Calculated properties

We ran r2SCAN on r2SCAN+rVV10 geometries on an O atom (in ClMoO2; bonded to Mo, and to Ga of the surface) of reacted MoO2Cl2 (split into ClMoO2 (on Ga and O) and Cl (on Zn)) on bare non-crystalline InGaZnO4 (surface coverage 0.86 nm⁻²) (remark: one small patch, and a learned potential made the glass; other products may be lower) and found that its initial-state Bader charge of O (no core hole) is -1.02 e, its Bader charge on core-ionised O, counting the hole's positive charge is -0.65 e and its ΔN_Bader of the adsorbate (core-hole state minus ground state, overestimates charge transfer) is 0.35.

When a surface O atom (bonded to 3 Al; 3.0 Å below the adsorbate-free surface's top heavy atom) beside intact adsorbed Si(nPr)Cl3 on amorphous Al2O3 with 7.2 OH groups/nm² (surface coverage 0.90 nm⁻²) is calculated with r2SCAN on r2SCAN+rVV10 geometries (remark: one small patch, and a learned potential made the glass; the surface is metastable, as it has a lower form; at best metastable, as a reacted form is lower; a bond of the surface opens), the initial-state Bader charge of O (no core hole) is -1.65 e and the Bader charge on core-ionised O, counting the hole's positive charge is -0.93 e.

When an O atom (in C3H5O2; bonded to C) of reacted EtCOOH (split into C3H5O2 (on Si) and H (on O)) on dehydrated amorphous SiO2 surface exposing strained silicon atoms and bearing 1.4 free OH groups per square nanometer (surface coverage 0.69 nm⁻²) is calculated with r2SCAN on r2SCAN+rVV10 geometries (remark: one small patch, and a learned potential made the glass; the surface is metastable, as it has a lower form; other products may be lower), the initial-state Bader charge of O (no core hole) is -1.20 e, the Bader charge on core-ionised O, counting the hole's positive charge is -0.67 e and the ΔN_Bader of the adsorbate (core-hole state minus ground state, overestimates charge transfer) is 0.09.

When an O atom (bonded to H and O; accepting an H bond from O, donating an H bond to O) of intact adsorbed H2O2 on amorphous HfO2 with 6.7 OH groups/nm² (surface coverage 0.84 nm⁻²) is calculated with r2SCAN on r2SCAN+rVV10 geometries (remark: one small patch, and a learned potential made the glass; less sure, as electrons probably drifted into a level that the hole pulls down), the Bader charge on core-ionised O, counting the hole's positive charge is -0.43 e and the ΔN_Bader of the adsorbate (core-hole state minus ground state, overestimates charge transfer) is 0.33.